Simulation summary

Compound & Case & Theory & Remark & Result \\
\hline
InGaZnO4 (R3m) with Sn on 4% of the Zn sites (4.9×10²⁰ cm⁻³) & crystal with Ga and Zn in separate layers, periodic array of neutral dopants, at the undoped r2SCAN lattice, no spin-orbit coupling & r²SCAN & not checked against measurements & Fermi level above the conduction band edge (undoped host with as many electrons in rigid bands) 1.135 eV; density of states at the Fermi level (undoped host with as many electrons in rigid bands) 1.7e+21 per eV per cm³ \\
F-43m AlAs with [Sn_Al] = 1.4×10²¹ cm⁻³ (6.25% of Al sites) & periodic array of neutral dopants, at the undoped r2SCAN lattice, no spin-orbit coupling & r²SCAN & not checked against measurements & Fermi level above the conduction band edge (undoped host with as many electrons in jellium) 0.490 eV \\
hexagonal ZnO (P63mc) with V substituting for 6.25% of the Zn atoms (2.6×10²¹ cm⁻³) & periodic array of neutral dopants, at the undoped r2SCAN lattice, no spin-orbit coupling & TASK on r²SCAN geometries & not checked against measurements; the band is ill-defined, so it's taken as rigid; the Fermi level is uncertain; dopant states pin the Fermi level, so the carrier count is an estimate & Fermi level above the conduction band edge 1.474 eV \\
H_O-doped cubic SrTiO$_3$ (Pm-3m) at 4.17% O-site occupancy (2.1×10^21 cm^-3) & periodic array of neutral dopants, at the undoped r2SCAN lattice, no spin-orbit coupling & LAK on r²SCAN geometries & not checked against measurements & Fermi level above the conduction band edge 0.197 eV \\
cubic BN (F-43m) with Sn on 1.56% of the B sites (1.3×10²¹ cm⁻³) & periodic array of neutral dopants, at the undoped r2SCAN lattice, no spin-orbit coupling & LAK on r²SCAN geometries & not checked against measurements & Fermi level above the conduction band edge 0.440 eV \\
Zn2SnO4 (P4122) with Zr on 6.25% of the Zn sites (1.5×10²¹ cm⁻³) & periodic array of neutral dopants, site beside 6 O, at the undoped r2SCAN lattice, site symmetry 2, no spin-orbit coupling & HSE06 on r²SCAN geometries & not checked against measurements; another form is close in energy, and other methods may prefer it & Fermi level above the conduction band edge 1.952 eV \\
Si3Ge (P-4m2) with Sb on 0.521% of the Si sites (1.9×10²⁰ cm⁻³) & ordered alloy, periodic array of neutral dopants, site beside 2 Si and 2 Ge, at the undoped r2SCAN lattice, site symmetry mm2, no spin-orbit coupling & TASK on r²SCAN geometries & not checked against measurements; another form is close in energy, and other methods may prefer it; the sampled k-points may miss some valleys & Fermi level above the conduction band edge 0.269 eV \\
MgZnO$_2$, Pmc2₁ phase, with 6.25% of Zn replaced by Al (1.3 × 10^21 cm^-3) & ordered alloy, periodic array of neutral dopants, at the undoped r2SCAN lattice, no spin-orbit coupling & TASK on r²SCAN geometries & not checked against measurements & Fermi level above the conduction band edge (undoped host with as many electrons in jellium) 1.032 eV \\